| compound | symmetry | case | theory | remark | result |
|---|---|---|---|---|---|
| SnGe$_{8}$Si$_{3}$ | P3m1 | - | GFN1-xTB (tight binding) | without LO-TO splitting | maximum zone-center phonon frequency (no LO-TO splitting) 365 cm-1 |
| ZrPt$_{6}$Si$_{4}$ (zirconium platinum silicide) | P$\bar{6}$m2 | lattice fixed to that of ZrNi$_{6}$Si$_{4}$ | PBEsol | doubtful: the average over energy may be far from the value at the Fermi level itself, and can even change the other way | density of states within about 0.4 eV of the Fermi energy 0.328 states/eV per atom |
| Mn-Au-Cu compound Mn$_{2}$Au$_{3}$Cu | P4/mmm | - | HSEsol | doubtful: it relaxed to a cell whose proportions differ from the given one's by over 8% | density of states within about 0.4 eV of the Fermi energy 0.278 states/eV per atom; largest local magnetic moment (spin contribution) 4.510 Bohr magnetons |
| W-Mo-Ru compound W$_{3}$Mo$_{3}$Ru$_{2}$ | P$\bar{4}$m2 | - | LDA | - | density of states within about 0.2 eV of the Fermi energy 1.026 states/eV per atom |
| Zn$_{3}$CdS$_{3}$Te | P3m1 | - | r²SCAN | without LO-TO splitting | maximum zone-center phonon frequency (no LO-TO splitting) 333 cm-1 |
| AgTaCl$_{6}$ (silver tantalum chloride) | R$\bar{3}$ | at p = 0.5 GPa | HSE06 | - | theoretical E$_{g}$ 3.27 eV |
| EuGe2-type calcium disilicide | - | - | PBEsol | - | θ$_{D}$^el 447.4 K |
| Hg$_{2}$SSe | P$\bar{4}$m2 | lattice fixed to that of Cd$_{2}$SSe | LDA | - | lowest zone-center optical phonon frequency (negative if imaginary) 11.23 cm-1 |